First-principles data

In3AsSb2 in I4/mmm, tetragonal by DFT (PBEsol) -> calculated band gap 0.0 eV
Au2InSb in P4/mmm, tetragonal by PET-OMat-S (machine-learned potential) (remark: doubtful: it relaxed to a cell whose proportions differ from the given one's by over 8%) -> bulk modulus 70 GPa
BaCaRu2O6 in I-42m, tetragonal by DFT-LDA -> formation energy -2.2 eV/atom
L12-ordered Au3Cu by DFT (PBE) (remark: without LO-TO splitting) -> highest zone-center phonon frequency 151 cm-1